First-principles data

Task: estimate the r2SCAN+rVV10 result for NaHoSnGeTe4 [P2/m] (remark: 4f moments left out).
Answer: net magnetic moment μ 0.00 μB/atom

Q: What does r2SCAN give for AgBTe2 [I-42d]?
A: The net magnetic moment μ is 0.00 μB/atom.